Relaxed structures from a DFT study of these cases:
- a Ga vacancy with added H near the interface of Si3N4 on the polar faces of Al0.25Ga0.75N
- a Ga vacancy near the interface of Si3N4 on the polar faces of Al0.25Ga0.75N

They can include metastable forms and reference structures, such as a clean host or a free molecule. Learned potentials proposed many of the starting structures, and made any amorphous part.

A periodic cell (Al20Ga54H22N146Si50, charge -1, net moment 1 μB), relaxed in r2SCAN:
292
Lattice="11.4786 0 0 -0.4415 11.4701 0 -0.3003 -0.2072 23.7841" pbc="T T T"
H 7.261 10.323 0.012
N 10.197 1.2 0.47
N 0.042 6.63 0.537
N 9.173 4.408 0.678
N 6.989 1.979 0.771
N 3.832 2.714 0.837
N 0.75 3.521 0.837
N 6.09 5.025 0.77
N 2.126 8.897 0.833
N 10.562 9.68 0.81
N 4.303 11.08 0.776
N 1.636 0.415 0.93
N 3.103 5.802 0.928
N 8.301 7.369 0.911
N 5.24 8.04 0.902
N 7.466 10.423 0.995
Ga 8.737 2.498 1.252
Ga 10.138 7.858 1.332
Al 9.248 10.965 1.312
Ga 6.538 0.28 1.431
Ga 3.356 0.892 1.443
Al 0.406 1.676 1.355
Ga 5.691 3.185 1.407
Ga 10.95 4.869 1.404
Ga 1.795 7.046 1.373
Al 0.838 10.187 1.411
Ga 2.58 4.099 1.462
Ga 7.836 5.572 1.451
Al 4.761 6.268 1.453
Ga 6.984 8.632 1.537
Ga 3.901 9.329 1.496
N 8.789 2.512 3.25
N 9.226 10.935 3.22
N 0.359 1.751 3.263
N 10.963 4.839 3.307
N 10.102 7.836 3.28
N 0.86 10.073 3.316
N 6.526 0.206 3.369
N 3.49 0.951 3.383
N 5.662 3.315 3.359
N 2.576 4.054 3.404
N 7.823 5.54 3.364
N 4.823 6.325 3.369
N 1.74 7.107 3.359
N 6.943 8.611 3.437
N 3.898 9.318 3.416
Ga 1.681 0.442 3.926
Ga 10.098 1.234 3.95
Ga 7 2.008 3.949
Al 3.041 5.826 3.935
Ga 10.54 9.644 3.937
Ga 3.902 2.749 3.996
Ga 0.802 3.512 3.973
Ga 9.201 4.283 3.963
Al 6.087 5.053 3.98
Ga -0.033 6.605 3.993
Ga 8.329 7.341 3.978
Al 5.217 8.076 4.018
Al 2.137 8.851 3.993
Ga 7.457 10.43 3.978
Ga 4.345 11.14 4.042
N 1.692 0.455 5.889
N 10.099 1.224 5.885
N 6.989 1.951 5.912
N 3.895 2.742 5.935
N 0.776 3.533 5.921
N 9.252 4.297 5.904
N 6.103 5.035 5.86
N 3.001 5.837 5.852
N -0.017 6.543 5.921
N 8.321 7.355 5.892
N 5.186 8.125 5.894
N 2.166 8.844 5.889
N 10.53 9.641 5.87
N 7.417 10.448 5.91
N 4.367 11.123 5.99
Ga 8.771 2.489 6.534
Ga 5.672 3.253 6.544
Ga 2.566 4.044 6.53
Al 10.985 4.8 6.531
Ga 7.875 5.562 6.511
Ga 4.776 6.316 6.524
Al 1.716 7.088 6.493
Ga 6.982 8.643 6.513
Al 3.89 9.358 6.53
Ga 0.815 10.131 6.521
Al 6.555 0.2 6.55
Ga 3.448 0.955 6.572
Ga 0.375 1.726 6.57
Ga 10.108 7.86 6.569
Ga 9.215 10.903 6.604
N 6.514 0.21 8.45
N 11.007 4.754 8.424
N 7.801 5.542 8.438
N 1.729 7.085 8.383
N 10.085 7.777 8.426
N 3.911 9.322 8.423
N 3.406 0.992 8.538
N 0.416 1.689 8.541
N 8.755 2.523 8.471
N 5.621 3.275 8.501
N 2.611 3.999 8.49
N 4.821 6.312 8.483
N 6.938 8.627 8.452
N 0.9 10.194 8.491
N 9.16 10.974 8.476
H -0.05 9.896 8.761
Ga 9.198 4.325 9.02
Al 6.103 5.027 9.05
Ga -0.068 6.61 9.002
Ga 8.351 7.377 8.987
Al 5.229 8.091 9.027
Ga 10.073 1.187 9.111
Ga 6.988 1.988 9.086
Al 3.893 2.748 9.102
Ga 0.835 3.5 9.131
Ga 3.015 5.809 9.089
Ga 2.147 8.834 9.122
Ga 7.487 10.409 9.079
Ga 4.308 11.13 9.067
Al 1.7 0.455 9.184
N 6.127 5.008 10.95
N -0.007 6.651 10.945
N 8.338 7.396 10.915
N 5.21 8.091 10.92
N 3.899 2.769 11.008
N 9.196 4.327 10.957
N 2.964 5.848 11.044
N 4.258 11.052 11.017
N 1.685 0.452 11.117
N 10.067 1.305 11.074
N 7.038 1.986 11.071
N 0.819 3.497 11.143
N 2.172 8.822 11.1
N 7.434 10.422 11.065
Ga 10.97 4.878 11.513
Ga 10.099 7.906 11.523
Ga 6.466 0.17 11.586
Al 8.786 2.592 11.574
Ga 5.672 3.237 11.622
Ga 7.866 5.636 11.567
Ga 4.784 6.279 11.554
Ga 6.987 8.61 11.552
Al 3.931 9.27 11.604
Ga 3.484 0.977 11.707
Al 0.344 1.712 11.664
Al 1.669 7.081 11.675
N 10.559 9.79 11.71
Ga 2.599 4.064 11.78
Ga 9.095 11.072 11.817
Ga 0.992 10.144 11.964
H 0.237 1.529 13.248
H 3.767 1.152 13.3
N 6.084 0.019 13.426
N 8.93 2.96 13.392
N 10.797 5.213 13.452
N 8.079 5.79 13.497
N 5.007 6.118 13.459
N 9.992 7.811 13.46
N 6.977 8.297 13.45
N 1.401 7.173 13.556
N 4.067 8.696 13.566
N 5.565 3.157 13.726
N 2.947 4.285 13.662
N 8.998 0.032 13.839
H 6.539 3.401 13.943
H -0.013 4.546 13.867
Si 9.148 4.582 13.929
H 4.271 9.634 13.95
N 1.63 9.855 13.867
Si 8.392 7.436 13.992
Si 5.494 7.626 14.043
Si -0.207 6.853 14.105
Si 4.552 4.666 14.21
H 0.437 2.661 14.292
Si 2.402 8.349 14.332
Si 5.568 1.355 14.433
H 9.303 10.998 14.368
Si 6.935 11.212 14.499
Si 8.813 1.747 14.581
N 0.548 3.394 15.009
Si 2.169 3.906 15.12
Si 0.906 10.615 15.138
N 7.228 1.412 15.155
N 1.517 0.819 15.392
N 10.674 10.651 15.544
N 9.202 4.337 15.601
N 3.365 2.746 15.713
N 8.471 7.884 15.705
N 4.642 0.467 15.779
N 10.08 1.849 15.782
N 5.692 7.663 15.76
N 6.577 10.192 15.795
N 4.704 4.845 15.947
N -0.384 6.809 15.865
Si 10.611 3.469 16.027
N 2.81 8.047 16.024
Si -0.113 0.818 16.139
Si 3.016 1.187 16.154
H 9.046 5.133 16.205
N 1.946 5.261 16.25
Si 7.036 8.604 16.292
Si 9.804 7.6 16.745
Si 4.535 3.354 16.841
Si 4.377 7.934 16.758
N 1.287 10.035 16.778
Si 5.258 10.874 16.783
H 6.41 2.068 16.918
Si 0.495 5.764 17.003
Si 3.44 5.403 17.055
Si -0.367 10.211 17.167
N 4.246 9.58 17.4
N 11.068 4.22 17.469
Si 2.511 9.167 17.465
N 5.693 2.374 17.583
H 6.809 6.053 17.689
N 2.589 1.362 17.801
N 10.298 8.926 17.801
N -0.153 0.328 17.869
N 9.396 6.447 17.938
N 6.852 0.131 18.037
N 4.058 6.706 17.959
N 7.085 8.776 18.009
N 3.489 4.014 18.058
H 2.026 0.628 18.203
N 0.604 6.755 18.443
H 8.749 2.145 18.494
Si 7.926 6 18.645
Si 7.369 10.368 18.738
Si 2.666 2.744 18.798
Si 10.058 3.894 18.908
Si 5.916 1.287 19.011
N 9.637 2.214 18.986
N 8.351 4.437 19.194
Si 10.565 6.52 19.223
N 2.108 8.85 19.201
Si 10.356 0.693 19.285
N 8.974 10.678 19.368
Si 10.107 9.302 19.503
Si 6.5 8.133 19.573
Si 4.273 6.283 19.68
N 4.975 -0.051 19.812
N 1.288 3.033 19.824
Si 1.602 7.271 19.801
N 10.925 4.986 19.932
N 3.801 2.315 19.99
N 5.422 4.91 20.021
N 2.562 5.864 20.133
N 7.497 6.868 20.099
N 4.893 7.93 20.13
N 6.396 2.487 20.232
N 9.899 7.775 20.174
N 6.636 9.762 20.174
Si 7.107 4.055 20.296
N 2.139 0.324 20.369
Si 1.717 10.068 20.442
Si 1.118 4.658 20.473
N -0.03 9.894 20.458
Si 4.891 3.379 20.617
Si 3.771 0.751 20.655
Si 4.78 9.746 20.66
Si 1.123 1.602 20.912
N 10.984 0.94 21.002
H -0.389 10.71 20.971
Si 8.694 7.377 21.324
N 0.703 7.372 21.419
H 0.162 8.236 21.38
N 3.137 9.883 21.534
Si 7.259 10.102 21.774
N 8.364 0.29 22.014
N 7.347 4.327 22.034
N 0.77 4.832 22.183
N 9.544 6.033 22.215
N 8.206 8.754 22.169
N 4.071 0.947 22.332
N 4.507 3.653 22.273
N 5.529 10.156 22.261
H 7.564 0.828 22.372
Si 9.804 1.261 22.384
N 1.668 2.303 22.395
N 10.107 3.041 22.376
H 5.474 6.142 22.397
Si -0.165 6.245 22.508
Si 8.956 4.407 22.692
Si 5.764 4.753 22.806
Si 4.049 10.834 22.816
Si 3.422 2.417 22.904
Si 0.369 3.353 22.901
H 1.902 8.671 23.596
H 10.211 9.45 23.57
H 7.943 7.313 23.684
H 4.965 7.887 23.665

A periodic cell (Al20Ga54H22N146Si50), relaxed in r2SCAN:
292
Lattice="11.4786 0 0 -0.4415 11.4701 0 -0.3003 -0.2072 23.7841" pbc="T T T"
H 7.254 10.329 0.013
N 10.196 1.201 0.471
N 0.04 6.63 0.538
N 9.172 4.407 0.679
N 6.988 1.981 0.781
N 3.83 2.715 0.838
N 0.748 3.521 0.838
N 6.087 5.025 0.769
N 2.124 8.898 0.83
N 10.56 9.681 0.809
N 4.302 11.082 0.778
N 1.635 0.418 0.94
N 3.099 5.801 0.941
N 8.299 7.368 0.91
N 5.237 8.04 0.899
N 7.463 10.425 0.996
Ga 8.738 2.498 1.247
Ga 10.135 7.858 1.324
Al 9.245 10.966 1.305
Ga 6.534 0.279 1.428
Ga 3.358 0.894 1.442
Al 0.401 1.679 1.354
Ga 5.687 3.188 1.405
Ga 10.948 4.87 1.401
Ga 7.833 5.569 1.446
Ga 1.789 7.05 1.369
Al 0.837 10.186 1.406
Ga 2.575 4.094 1.461
Al 4.763 6.269 1.45
Ga 6.981 8.633 1.529
Ga 3.9 9.33 1.492
N 9.224 10.934 3.22
N 0.358 1.751 3.266
N 8.788 2.511 3.251
N 10.962 4.838 3.307
N 10.1 7.837 3.278
N 0.86 10.074 3.314
N 6.524 0.206 3.37
N 3.489 0.952 3.384
N 5.66 3.316 3.359
N 2.574 4.055 3.405
N 7.821 5.538 3.362
N 4.821 6.325 3.368
N 1.739 7.109 3.359
N 6.94 8.611 3.433
N 3.896 9.319 3.414
Ga 1.682 0.443 3.921
Ga 10.096 1.235 3.941
Ga 6.997 2.01 3.942
Al 3.04 5.826 3.93
Ga 10.542 9.644 3.92
Ga 3.901 2.751 3.994
Ga 0.801 3.513 3.97
Ga 9.2 4.283 3.957
Al 6.085 5.053 3.977
Ga -0.032 6.604 3.98
Ga 8.322 7.339 3.962
Al 5.214 8.077 4.012
Al 2.137 8.853 3.989
Ga 7.453 10.428 3.964
Ga 4.343 11.141 4.038
N 1.693 0.456 5.889
N 10.1 1.221 5.886
N 6.99 1.952 5.91
N 3.894 2.745 5.935
N 0.775 3.537 5.923
N 9.252 4.295 5.904
N 6.102 5.036 5.86
N 2.998 5.839 5.852
N -0.018 6.546 5.915
N 8.314 7.352 5.882
N 5.184 8.126 5.891
N 2.164 8.848 5.888
N 10.532 9.641 5.865
N 7.417 10.446 5.906
N 4.367 11.125 5.988
Al 6.553 0.203 6.54
Ga 8.769 2.489 6.524
Ga 5.67 3.254 6.54
Ga 2.568 4.048 6.528
Al 10.984 4.804 6.526
Ga 7.872 5.558 6.501
Ga 4.774 6.317 6.521
Al 1.718 7.093 6.49
Ga 10.101 7.854 6.517
Ga 6.975 8.64 6.502
Al 3.89 9.361 6.527
Ga 0.822 10.135 6.521
Ga 3.45 0.958 6.57
Ga 0.381 1.73 6.565
Ga 9.214 10.897 6.557
N 6.524 0.21 8.444
N 11.003 4.775 8.424
N 7.808 5.535 8.435
N 1.729 7.095 8.382
N 10.057 7.741 8.378
N 6.934 8.623 8.446
N 3.914 9.327 8.421
N 9.125 10.99 8.448
N 3.415 0.997 8.535
N 0.421 1.697 8.538
N 8.763 2.504 8.466
N 5.627 3.276 8.499
N 2.613 4.004 8.491
N 4.822 6.313 8.482
N 0.906 10.204 8.491
H -0.031 9.913 8.796
Ga 9.203 4.319 9.025
Ga -0.051 6.623 9.017
Ga 8.323 7.369 8.997
Al 5.221 8.091 9.031
Ga 10.098 1.201 9.13
Ga 6.987 1.989 9.092
Al 3.898 2.753 9.106
Ga 0.842 3.512 9.136
Al 6.1 5.027 9.052
Ga 3.017 5.814 9.092
Ga 2.156 8.843 9.131
Ga 7.452 10.396 9.094
Ga 4.308 11.131 9.072
Al 1.713 0.466 9.193
N 6.133 5.012 10.95
N -0.013 6.667 10.947
N 8.346 7.404 10.915
N 5.21 8.095 10.923
N 3.905 2.776 11.012
N 9.198 4.327 10.956
N 2.966 5.854 11.049
N 4.266 11.056 11.018
N 1.697 0.471 11.117
N 10.073 1.311 11.071
N 7.041 1.988 11.07
N 0.821 3.509 11.14
N 2.173 8.828 11.101
N 7.441 10.423 11.061
Ga 10.97 4.89 11.513
Ga 10.106 7.959 11.54
Ga 6.475 0.17 11.592
Al 8.788 2.589 11.581
Ga 5.677 3.239 11.627
Ga 7.873 5.642 11.562
Ga 4.789 6.282 11.555
Ga 6.989 8.613 11.558
Al 3.927 9.276 11.612
N 10.567 9.811 11.633
Ga 3.488 0.978 11.713
Al 0.351 1.719 11.667
Al 1.668 7.092 11.677
Ga 2.604 4.068 11.778
Ga 9.139 11.044 11.799
Ga 0.946 10.144 11.94
H 0.235 1.547 13.249
H 3.784 1.158 13.304
N 6.089 0.009 13.427
N 8.925 2.958 13.395
N 10.801 5.197 13.451
N 8.081 5.788 13.497
N 5.022 6.111 13.461
N 9.979 7.75 13.461
N 6.974 8.293 13.453
N 1.4 7.166 13.561
N 4.065 8.69 13.568
N 5.57 3.153 13.73
N 2.956 4.292 13.671
N 9 0.032 13.838
H 6.545 3.389 13.948
H -0.015 4.52 13.861
Si 9.153 4.572 13.935
N 1.63 9.85 13.864
Si 8.379 7.434 14.011
H 4.269 9.627 13.956
Si -0.202 6.827 14.119
Si 5.49 7.629 14.05
Si 4.568 4.659 14.222
H 0.445 2.657 14.301
Si 2.397 8.352 14.337
Si 5.572 1.345 14.432
H 9.309 10.996 14.358
Si 6.943 11.206 14.502
Si 8.816 1.738 14.581
N 0.548 3.396 15.014
Si 2.164 3.916 15.135
Si 0.905 10.61 15.134
N 7.228 1.407 15.153
N 1.515 0.816 15.386
N 10.674 10.646 15.544
N 9.204 4.339 15.605
N 3.357 2.754 15.717
N 8.469 7.885 15.712
N 4.641 0.47 15.775
N 10.082 1.848 15.781
N 5.692 7.661 15.764
N 6.576 10.189 15.797
N -0.384 6.8 15.872
Si 10.611 3.466 16.035
N 4.712 4.843 15.954
N 2.811 8.045 16.026
Si -0.115 0.812 16.139
Si 3.014 1.185 16.148
H 9.048 5.133 16.211
N 1.949 5.267 16.257
Si 7.033 8.604 16.302
Si 4.54 3.353 16.848
Si 9.806 7.598 16.753
Si 4.377 7.934 16.763
N 1.287 10.035 16.777
Si 5.259 10.876 16.786
H 6.413 2.065 16.921
Si 0.495 5.76 17.015
Si 3.445 5.404 17.063
Si -0.366 10.208 17.167
N 4.244 9.582 17.397
N 11.07 4.218 17.475
Si 2.509 9.168 17.47
N 5.692 2.369 17.585
H 6.809 6.051 17.693
N 2.589 1.363 17.796
N 10.299 8.923 17.803
N -0.152 0.326 17.869
N 9.396 6.443 17.942
N 6.851 0.129 18.038
N 4.061 6.706 17.964
N 7.083 8.774 18.015
N 3.49 4.011 18.058
H 2.013 0.632 18.188
N 0.604 6.754 18.449
H 8.743 2.145 18.508
Si 7.925 5.998 18.65
Si 7.369 10.367 18.742
Si 2.666 2.74 18.801
Si 10.058 3.892 18.915
Si 5.915 1.283 19.016
N 9.637 2.212 18.988
N 8.352 4.435 19.199
Si 10.564 6.518 19.23
N 2.108 8.849 19.203
Si 10.356 0.691 19.285
N 8.975 10.676 19.369
Si 10.107 9.301 19.506
Si 6.5 8.131 19.58
Si 4.274 6.283 19.687
N 4.975 -0.056 19.815
N 1.29 3.032 19.826
Si 1.603 7.271 19.806
N 10.926 4.984 19.938
N 3.805 2.311 19.987
N 5.422 4.909 20.023
N 2.563 5.862 20.135
N 7.496 6.866 20.104
N 4.892 7.929 20.135
N 6.396 2.485 20.234
N 9.898 7.775 20.178
N 6.636 9.761 20.179
Si 7.108 4.052 20.299
N 2.139 0.323 20.367
Si 1.716 10.068 20.444
Si 1.121 4.657 20.475
N -0.03 9.892 20.461
Si 4.891 3.377 20.618
Si 3.771 0.749 20.655
Si 4.779 9.744 20.664
Si 1.123 1.599 20.913
N 10.984 0.939 21.002
H -0.389 10.708 20.974
Si 8.693 7.377 21.328
N 0.704 7.372 21.423
H 0.163 8.237 21.383
N 3.136 9.883 21.537
Si 7.259 10.1 21.777
N 8.363 0.29 22.015
N 7.345 4.326 22.037
N 0.772 4.831 22.187
N 9.544 6.032 22.218
N 8.206 8.752 22.176
N 4.07 0.947 22.334
N 4.504 3.653 22.273
N 5.529 10.155 22.266
H 7.56 0.833 22.355
Si 9.803 1.261 22.379
N 1.665 2.299 22.398
N 10.106 3.04 22.377
H 5.471 6.143 22.398
Si -0.165 6.244 22.507
Si 8.955 4.407 22.692
Si 5.763 4.753 22.803
Si 4.047 10.833 22.816
Si 3.42 2.416 22.903
Si 0.367 3.352 22.901
H 1.901 8.671 23.593
H 10.207 9.45 23.569
H 7.94 7.312 23.683
H 4.96 7.888 23.662

A periodic cell (Al20Ga54H22N146Si50, charge +1, net moment 1 μB), relaxed in r2SCAN:
292
Lattice="11.4786 0 0 -0.4415 11.4701 0 -0.3003 -0.2072 23.7841" pbc="T T T"
H 7.249 10.322 0.014
N 10.195 1.203 0.47
N 0.04 6.631 0.539
N 9.172 4.409 0.679
N 6.986 1.982 0.775
N 3.83 2.717 0.837
N 0.748 3.522 0.838
N 6.086 5.026 0.77
N 2.124 8.898 0.83
N 10.559 9.68 0.809
N 4.3 11.083 0.776
N 1.634 0.418 0.941
N 8.297 7.367 0.911
N 5.236 8.04 0.898
N 3.094 5.801 0.964
N 7.46 10.424 0.997
Ga 8.735 2.499 1.244
Ga 10.132 7.858 1.324
Al 9.243 10.966 1.302
Ga 6.534 0.281 1.425
Ga 3.359 0.893 1.44
Al 0.399 1.679 1.352
Ga 5.688 3.187 1.404
Ga 10.946 4.87 1.403
Ga 7.834 5.57 1.448
Ga 1.778 7.057 1.376
Al 0.835 10.186 1.404
Ga 2.569 4.081 1.465
Al 4.771 6.271 1.452
Ga 6.981 8.631 1.531
Ga 3.9 9.332 1.49
N 8.785 2.512 3.249
N 9.222 10.933 3.22
N 0.357 1.752 3.264
N 10.961 4.839 3.31
N 10.098 7.835 3.28
N 0.859 10.072 3.313
N 6.521 0.206 3.368
N 3.487 0.951 3.383
N 5.658 3.315 3.359
N 2.573 4.054 3.406
N 7.819 5.539 3.365
N 4.816 6.322 3.368
N 1.736 7.106 3.362
N 6.939 8.607 3.435
N 3.895 9.318 3.414
Ga 1.679 0.442 3.915
Ga 10.094 1.238 3.93
Ga 6.996 2.008 3.937
Al 3.038 5.824 3.934
Ga 10.541 9.641 3.914
Ga 3.901 2.748 3.993
Ga 0.798 3.513 3.969
Ga 9.198 4.282 3.955
Al 6.084 5.05 3.976
Ga -0.038 6.604 3.987
Ga 8.324 7.338 3.968
Al 5.212 8.075 4.011
Al 2.136 8.851 3.987
Ga 7.447 10.426 3.954
Ga 4.341 11.139 4.034
N 1.691 0.454 5.888
N 10.097 1.222 5.88
N 6.987 1.948 5.91
N 3.892 2.741 5.936
N 0.773 3.533 5.924
N 9.25 4.292 5.905
N 6.099 5.033 5.861
N 2.995 5.835 5.855
N -0.025 6.547 5.926
N 8.318 7.351 5.892
N 5.183 8.12 5.892
N 2.163 8.842 5.888
N 10.533 9.639 5.865
N 7.411 10.442 5.902
N 4.365 11.121 5.988
Al 6.548 0.2 6.532
Ga 8.765 2.489 6.516
Ga 5.668 3.25 6.537
Ga 2.565 4.042 6.526
Al 10.981 4.8 6.525
Ga 7.87 5.554 6.499
Ga 4.771 6.311 6.519
Al 1.715 7.088 6.491
Ga 10.101 7.859 6.542
Ga 6.974 8.633 6.498
Al 3.889 9.355 6.524
Ga 0.825 10.132 6.511
Ga 9.21 10.896 6.5
Ga 3.448 0.953 6.564
Ga 0.38 1.726 6.557
N 6.525 0.202 8.443
N 10.999 4.771 8.424
N 7.806 5.53 8.434
N 1.726 7.086 8.386
N 10.067 7.808 8.419
N 6.93 8.611 8.447
N 3.914 9.318 8.42
N 9.066 11.032 8.409
N 3.411 0.986 8.535
N 0.419 1.688 8.539
N 8.762 2.491 8.464
N 5.625 3.267 8.501
N 2.61 3.994 8.493
N 4.818 6.302 8.484
N 0.901 10.193 8.488
H -0.025 9.851 8.772
Ga 9.2 4.316 9.02
Al 6.101 5.02 9.049
Ga -0.063 6.625 9.008
Ga 8.331 7.36 8.99
Al 5.218 8.077 9.026
Ga 10.105 1.229 9.135
Ga 6.984 1.984 9.088
Al 3.895 2.742 9.1
Ga 0.837 3.51 9.129
Ga 3.013 5.803 9.089
Ga 2.158 8.832 9.123
Ga 7.412 10.374 9.099
Ga 4.302 11.122 9.066
Al 1.709 0.453 9.186
N -0.011 6.649 10.944
N 8.337 7.386 10.912
N 5.208 8.081 10.92
N 3.902 2.758 11.012
N 9.196 4.315 10.952
N 6.127 5 10.953
N 4.264 11.044 11.015
N 1.682 0.442 11.114
N 10.07 1.289 11.078
N 7.041 1.977 11.069
N 0.819 3.492 11.145
N 2.963 5.836 11.055
N 2.172 8.814 11.1
N 7.44 10.41 11.063
Ga 10.967 4.874 11.515
Ga 10.093 7.894 11.535
Ga 6.466 0.164 11.589
Al 8.786 2.585 11.58
Ga 5.675 3.227 11.616
Ga 7.867 5.626 11.569
Ga 4.786 6.271 11.554
Ga 6.984 8.595 11.557
Al 3.931 9.262 11.607
Ga 3.481 0.96 11.713
Al 0.351 1.704 11.674
Al 1.666 7.077 11.677
N 10.557 9.779 11.707
Ga 2.605 4.047 11.758
Ga 9.095 11.062 11.85
Ga 0.993 10.134 11.967
H 3.721 1.128 13.295
H 0.236 1.534 13.255
N 6.106 0.021 13.428
N 8.931 2.956 13.393
N 10.788 5.213 13.449
N 8.07 5.786 13.498
N 4.998 6.114 13.465
N 9.989 7.805 13.463
N 6.973 8.291 13.45
N 1.407 7.149 13.561
N 4.064 8.69 13.566
N 5.581 3.146 13.747
N 2.98 4.261 13.688
N 9.019 0.019 13.838
H 6.563 3.386 13.938
H -0.026 4.543 13.865
Si 9.143 4.578 13.935
N 1.619 9.836 13.865
Si 8.387 7.432 14.003
H 4.265 9.628 13.954
Si -0.211 6.847 14.114
Si 5.49 7.631 14.052
Si 4.604 4.659 14.239
H 0.448 2.675 14.297
Si 2.402 8.34 14.341
Si 5.622 1.35 14.448
H 9.326 10.992 14.379
Si 6.958 11.197 14.503
Si 8.835 1.742 14.583
N 0.543 3.416 15.007
Si 0.906 10.611 15.136
N 7.258 1.399 15.165
Si 2.142 3.945 15.161
N 1.528 0.819 15.379
N 10.677 10.658 15.543
N 9.195 4.336 15.605
N 3.336 2.789 15.733
N 8.469 7.881 15.708
N 4.656 0.501 15.768
N 10.097 1.854 15.778
N 5.692 7.663 15.763
N 6.58 10.188 15.797
N -0.385 6.811 15.867
Si 10.607 3.477 16.038
N 4.728 4.852 15.963
N 2.813 8.046 16.027
Si -0.104 0.82 16.143
Si 3.026 1.191 16.132
H 9.03 5.13 16.211
N 1.952 5.291 16.26
Si 7.037 8.601 16.303
Si 9.803 7.603 16.753
Si 4.38 7.947 16.764
N 1.287 10.036 16.772
Si 5.269 10.885 16.789
H 6.433 2.083 16.935
Si 4.56 3.372 16.863
Si 0.489 5.778 17.017
Si 3.449 5.423 17.068
Si -0.366 10.212 17.168
N 4.242 9.598 17.386
N 11.076 4.229 17.473
Si 2.51 9.175 17.471
N 5.701 2.378 17.588
H 6.815 6.054 17.692
N 2.598 1.375 17.781
N 10.296 8.93 17.801
N -0.138 0.334 17.869
N 9.4 6.448 17.944
N 6.853 0.136 18.037
N 4.069 6.718 17.967
N 7.083 8.778 18.014
H 1.978 0.662 18.141
N 3.489 4.017 18.051
N 0.604 6.765 18.449
H 8.74 2.154 18.523
Si 7.929 6.003 18.651
Si 7.372 10.372 18.742
Si 2.67 2.743 18.804
Si 10.062 3.899 18.916
Si 5.917 1.286 19.026
N 9.646 2.219 18.98
N 8.357 4.439 19.2
Si 10.566 6.526 19.234
N 2.113 8.856 19.2
Si 10.361 0.698 19.286
N 8.978 10.685 19.362
Si 10.108 9.308 19.507
Si 6.504 8.137 19.583
Si 4.28 6.293 19.693
N 4.98 -0.053 19.814
N 1.298 3.038 19.825
Si 1.605 7.278 19.806
N 10.934 4.991 19.937
N 3.821 2.312 19.973
N 5.423 4.912 20.017
N 2.566 5.868 20.13
N 7.499 6.87 20.105
N 4.896 7.937 20.137
N 6.404 2.489 20.237
N 9.899 7.782 20.179
N 6.64 9.767 20.178
Si 7.114 4.057 20.301
N 2.142 0.333 20.354
Si 1.718 10.076 20.439
Si 1.127 4.664 20.477
N -0.026 9.899 20.456
Si 4.897 3.38 20.621
Si 3.773 0.75 20.653
Si 4.783 9.748 20.666
Si 1.125 1.603 20.912
N 10.987 0.944 21
H -0.387 10.712 20.973
Si 8.694 7.382 21.331
N 0.706 7.376 21.42
H 0.168 8.242 21.382
N 3.136 9.892 21.532
Si 7.261 10.106 21.779
N 8.364 0.295 22.012
N 7.346 4.332 22.038
N 0.779 4.837 22.189
N 9.547 6.035 22.217
N 8.206 8.757 22.178
N 4.071 0.953 22.33
N 4.502 3.658 22.272
N 5.529 10.16 22.265
H 7.561 0.838 22.355
Si 9.803 1.264 22.38
N 1.666 2.302 22.396
N 10.108 3.045 22.376
H 5.468 6.145 22.398
Si -0.164 6.248 22.507
Si 8.957 4.411 22.693
Si 5.764 4.756 22.805
Si 4.048 10.838 22.815
Si 3.421 2.419 22.903
Si 0.367 3.355 22.9
H 1.899 8.669 23.593
H 10.205 9.449 23.568
H 7.938 7.311 23.684
H 4.963 7.89 23.662
